DFT results

r2SCAN+rVV10//rev-vdW-DF2 run on the reaction Co(tmeda)Cl2* → CoCl2* + tmeda* on Si-terminated CoSi2(111) precovered with 8.1 H per nm², 1.49 nm² cell, tmeda: tetramethylethylenediamine (remark: the same calculation in rev-vdW-DF2 missed its lab check on clean surfaces' barriers; an adsorbed state may be short-lived; it may split as it lands; the layer has a lower arrangement that the search missed) finished: activation energy (E_a) relative to the adsorbed reactant state = 0.85 eV
r2SCAN+rVV10 run on W(110)-(2×1)-O (θ = 1/2, 3-fold hollow sites), surface W atom (bonded to H, O and 10 W, and to Si of the adsorbate; 1.1 Å below the adsorbate-free surface's top heavy atom) beside the adsorbed product of the step SiH3(NiPr2) → SiH3* + NiPr2*, surface coverage 0.88 nm⁻² (remark: the product may have lower forms) finished: W-H bond distance = 1.89 angstrom, W-O bond distance = 2.18 angstrom, shortest W–W bond length = 2.66 angstrom, longest W-W bond distance = 3.24 angstrom, W(surface)-Si(adsorbate) bond distance = 2.61 angstrom
r²SCAN run on fcc Cu Σ7 (321)[-111] symmetrical tilt boundary containing N, energetically preferred site, 0.96 nm² of boundary area per solute atom finished: nearest Cu neighbour distance from the N solute = 1.91 angstrom, Bader charge of solute N = -1.24 e, site volume of the N solute from Voronoi tessellation = 7.6 Å^3
rev-vdW-DF2 run on bare (-111)-oriented monoclinic ZrO2 surface, ordered monolayer of the carboxylic acid C12H24O3 (R-COOH → RCOO* + H*, R = 11-hydroxyundecyl, H* on a surface anion), 2.25 molecules per square nanometre, with 1 in the computational cell (remark: this kind of calculation missed its lab check; such changes were mostly too negative) finished: ΔΦ (vacuum level shift, no band bending) = -1.99 eV
HSE06 run on Ca2Pt2Cd (Immm) (remark: not checked against measurements) finished: ballistic conductance per unit area across the (111) plane = 0.553 ×10¹⁵ S/m², orientation-averaged ballistic conductance per unit area = 0.512 ×10¹⁵ S/m²
HSE06-D3(BJ)//r2SCAN+rVV10 run on hydroxylated α-phase Al2O3(0001) at 5.1 terminal plus 5.1 bridging OH per nm², reaction O-H* + InMe3 → O-InMe2* + CH4 (first ligand exchange), in-plane supercell area of 1.37 nm² finished: lowest unoccupied orbital energy of the slab on the vacuum scale after the step, once any gaseous product has left = -1.38 eV
r2SCAN molecular dynamics run on clean wurtzite ZnO(10-10) surface, recoil ejection of O from the surface, initial kinetic energy 9.661 eV on the highest O atom (O-Zn bonds to the surface: 3), velocity 50° from the outward normal at a random open azimuth, 1.34 nm² cell, 0 K, one trajectory (remark: may be off, as the trajectory didn't conserve energy well) finished: potential energy change at 7.75 fs = 1.57 eV, potential energy change at 15.37 fs = 3.27 eV, potential energy change at 25.42 fs = 4.90 eV, potential energy change at 36.67 fs = 5.55 eV, potential energy change at 52.91 fs = 5.93 eV, potential energy change at 74.55 fs = 6.24 eV
r2SCAN molecular dynamics run on amorphous SiO2 with 2.1 OSiMe3 and 2.1 OH per nm², recoil ejection of OH from the surface, kick along the outward normal to the group OH as a whole, which has 1 O-Si bond to the surface and whose O lies 4.09 Å below the highest atom, 1.45 nm² cell at 0 K (remark: not checked against measurements; may be off, as the trajectory didn't conserve energy well; a learned potential made the glass) finished: estimated asymptotic outward kinetic energy of OH for an initial recoil energy of 8.33 eV = 0.22 eV